Calculated properties

* LiLuSeS in P1, triclinic: optB86b-vdW (remark: doubtful: it includes the strain energy of another functional's geometry) LiLuS2–LiLuSe2 mixing energy (R-3m endmembers as reference) 6.681 meV/atom